RbKHgSb (space group P6_3mc, #186) / WC / density of states within about 0.2 eV of the Fermi level: 0.490 states/eV per atom
RhCu2 (space group Cmcm) / r2SCAN-L / density of states within about 0.2 eV of the Fermi level: 1.101 states/eV per atom
Ti8Cr (space group I4/mmm, #139) / HSE06 / density of states within about 0.2 eV of the Fermi level: 1.164 states/eV per atom
HfMnCrO6 (space group P312, #149), on the lattice of TiMnCrO6 / SCAN+rVV10 / density of states within about 0.2 eV of the Fermi level: 0.351 states/eV per atom / spin polarisation near the Fermi level: 100 % / largest spin moment on one atom: 2.674 μB